First-principles data

Formula, Space group, Theory, IPA birefringence Δn(0) in the static limit, n(0) (IPA)
huntite-type yttrium gallium borate, #155, "r2SCAN with independent particles and HSE06's gap, at long wavelengths", 0.060, 1.77
BaZnPF, P4/nmm, "r2SCAN+rVV10 with independent particles and HSE06's gap, at long wavelengths", 0.240, 2.57
Al2Cu2Se3S, #5, "r2SCAN with independent particles and HSE06's gap, at long wavelengths", 0.035, 2.47
AlCuGeSe4, #82, "r2SCAN+rVV10 with independent particles and HSE06's gap, at long wavelengths", 0.057, 2.78
PaTaO5, C2/c, "r2SCAN with independent particles and HSE06's gap, at long wavelengths", 0.128, 2.11
Al2ScCON, #156, "r2SCAN with independent particles and HSE06's gap, at long wavelengths", 0.121, 2.32
NbLiRb2S4, #70, "r2SCAN+rVV10 with independent particles and HSE06's gap, at long wavelengths", 0.070, 2.06
orthorhombic yttrium tungstate, -, "r2SCAN with independent particles and HSE06's gap, at long wavelengths", 0.005, 1.69